First-principles data

Within r2SCAN+D3(BJ)-ATM, Mg5S4Te in I-4m2 (-2% biaxial strain in the (001) plane) (remark: without LO-TO splitting) is found to have a highest Γ-point phonon frequency of 409 cm⁻¹.
Within MACE-MPA-0 (machine-learned potential), Mn2PtB2 in Cmmm (remark: doubtful: it relaxed to a cell whose proportions differ from the given one's by over 8%; without LO-TO splitting) is found to have a highest Γ-point phonon frequency of 786 cm⁻¹.